{"formula": "adsorbate-free Ta (110) facet", "case": "C atom (bonded to 3 H and C) of intact adsorbed EtSH, surface concentration Γ = 0.81 nm⁻²", "xc": "r2SCAN ΔSCF on r2SCAN+rVV10 geometries", "remark": "not checked against measurements; at best metastable, as a reacted form is lower", "initial-state part of the C 1s shift (relative to C bonded to 3 H and C in gaseous EtSH, after adding the adsorbate-free surface's work function) [eV]": 1.13}